Computed values

bare W(110) versus methylated amorphous SiO2 (SiOCH model) with 2.8 Si-CH3 per nm² and 1.4 OH per nm², initial uptake of bis(ethylcyclopentadienyl)ruthenium after the inhibitor aniline (100 Pa; a layer with a one-molecule gap in each cell wherever it stays), p_precursor = 10 Pa
functional: transition-state theory on optB88-vdW//r2SCAN+rVV10 (no better than guessing on published processes)
remark: r2SCAN+rVV10 missed its lab check on sticking probabilities; first steps on ideal surfaces, not a film's selectivity; one patch of a glass that a learned potential made; the slab may have a lower form; this approach missed its lab check on selectivity; uptake on SiOCH is rough; uptake on W(110) may be too high
log10 of the uptake rate on W(110) over that on SiOCH (250 °C): 14.7
log10 of the uptake rate on W(110) over that on SiOCH (350 °C): 12.4